DFT results

Calculations on the surface reaction cyclo[CCCH$_{2}$CH$_{2}$CHCHCH$_{2}$CH$_{2}$](ads) → cyclo[CCCH$_{2}$CH$_{2}$CCHCH$_{2}$CH$_{2}$](ads) + H(ads) on Ir(100) with r2SCAN+rVV10//rev-vdW-DF2 (remark: not checked against measurements) yield an energy of reaction with all species adsorbed separately of -0.63 eV.
With harmonic transition-state theory on rev-vdW-DF2, we obtain for bond scission in SiBr$_{4}$* yielding SiBr$_{3}$* + Br* on Si-terminated Mo$_{3}$Si(110) after adsorption of an additional 11.8 Si atoms nm⁻² (1.35 nm² cell) (remark: this method missed its lab check on clean surfaces' barriers; the surface itself rearranges; the saddle is mainly another motion than the bond's breaking) a log10 of the backward rate constant in site⁻¹ s⁻¹ at 300 °C and unit coverages of -1.1.
Calculations on interstitial argon (Ar$_{i}$) in tetragonal GeO$_{2}$ (in the lowest form on its migration path) with HSE06 hybrid DFT (remark: not checked against measurements) yield a relaxation volume ΔV$_{rel}$ of the 0 charge state of 23.1 Å3.
With r2SCAN-D4/SMD//B3LYP-D4, we obtain for Sc–N bond cleavage in Sc(OH)$_{2}$(H$_{2}$O)-NHSc(OH)$_{2}$(H$_{2}$O) (a cluster model of ScN) by HF in aqueous solution (3 further explicit waters, etchant at 1 mol/L, a path on which the metal first binds the new group) (remark: this method missed its lab check; the change with temperature is unreliable; the metal has fewer neighbors than in many solids, so may react far more easily than its film; the metal may hold too few waters; ωB97M-V's barriers on metals are below measured ones; forms with a further bridge, which can be much lower, were left out) a log10(k$_{Eyring}$/s⁻¹) per bond at 80 °C with 1 mol/L etchant of 6.4.
With ωB97M-V/C-PCM//B3LYP-D4, we obtain for OH⁻-mediated Si–N bond scission in the SiCN model cluster SiF$_{3}$-NHSi(CH$_{3}$)$_{3}$ in water (3 further explicit waters, etchant at 1 mol/L, associative path) (remark: this method missed its lab check; in ωB97M-V/SMD it lies below a neighboring minimum, so is no barrier from that side) a G$_{rel}$ of the 3rd TS (H transfer, T = 25 °C, zero at separated reactants) of -23.7 kJ/mol.
Calculations on an unsupported 6-cation-layer HfO$_{2}$ (001) slab cleaved from the monoclinic P21/c phase (2×1 cell, bare, doped with 1 La for Hf and 1 F for O per 53 Å² cell, dopants in the middle layers) with r2SCAN+rVV10 (remark: not checked against measurements) yield a mean change on doping in the bond vectors of cation layer 1, counted from the surface, mean of both faces of 0.06 angstrom, a mean change on doping in the bond vectors of cation layer 2, counted from the surface, mean of both faces of 0.10 angstrom and a mean change on doping in the bond vectors of cation layer 3, counted from the surface, mean of both faces of 0.15 angstrom.
With optB88-vdW//rev-vdW-DF2, we obtain for the reaction 1/2 [Cu(Me-amd)]2(g) + 1/2 H2(g) → Cu(s) + HMe-amd(g) (HMe-amd: N,N'-dimethylacetamidine, Me-amd: N,N'-dimethylacetamidinate) (remark: this method missed its lab check, putting depositions too far uphill) an E$_{elec}$(products) − E$_{elec}$(reactants) of -0.63 eV, a thermodynamic driving force as ΔG of reaction at 200 °C, each gas at 1 bar of -0.69 eV, a thermodynamic driving force as ΔG of reaction at 300 °C, each gas at 1 bar of -0.72 eV and a thermodynamic driving force as ΔG of reaction at 400 °C, each gas at 1 bar of -0.75 eV.
Calculations on the oxygen self-interstitial (O$_{i}$) in HfZrO$_{4}$ in Pc (net spin 0 μB at charge 0 and 1 μB at charge -1) with HSE06 hybrid DFT (remark: a lower electronic state was found; one charge is never the lowest (negative U); such energies were too low in their lab check) yield a vertical photoionization energy for electron emission from charge state -1 of 5.59 eV.